DFT (r2SCAN) predicts that SrLa8Zr7N16 (space group R-3m) has a formation enthalpy of -1.66 eV/atom.

DFT (r2SCAN) predicts that BaSnAs2 (space group C2/c) (no spin) has a formation enthalpy of -0.78 eV/atom.

DFT (r2SCAN) gives rock-salt TmP a formation enthalpy of -1.86 eV/atom.

DFT (r2SCAN) predicts that NiSc5Nb6O24 (space group P2/c) has a formation enthalpy of -3.13 eV/atom.

DFT (r2SCAN) gives Nd2Si2O7 (space group P4_12_12) a formation enthalpy of -3.40 eV/atom.

DFT (r2SCAN) gives Sc6Ni13Pt3Si7 (space group R3m) a formation enthalpy of -0.82 eV/atom.

r²SCAN+rVV10 gives KGaTe2 (space group C2/c) a formation enthalpy of -0.82 eV/atom.

r²SCAN+rVV10 gives Cs3Ga2AsSe3 (space group Pnma) a formation enthalpy of -1.06 eV/atom.

DFT (r2SCAN) predicts that α′-NaV2O5 has a formation enthalpy of -2.57 eV/atom.

DFT (r2SCAN) gives Zr7SnO16 (space group P-1) a formation enthalpy of -3.49 eV/atom.

hybrid DFT (HSE06) gives Sb2O5 (space group P4_2/mnm) a formation enthalpy of -1.23 eV/atom. Measurements on Sb2O5 (cubic) find a formation enthalpy of -234.4 kcal/mol, or -1.452 eV/atom (298 K).

DFT (r2SCAN) predicts that NaBe4P3 (space group Cmcm) has a formation enthalpy of -0.45 eV/atom.

DFT (r2SCAN) predicts that Li2MgAl20 (space group Cmmm) has a formation enthalpy of -0.02 eV/atom.

r²SCAN+rVV10 gives PdO2 (space group P-3m1) a formation enthalpy of -0.47 eV/atom.

r²SCAN+U gives SrCa3Mn8O16 (space group Pm) a formation enthalpy of -2.41 eV/atom.

DFT (r2SCAN) predicts that Hf3ReSi3 (space group Cmcm) has a formation enthalpy of -0.78 eV/atom.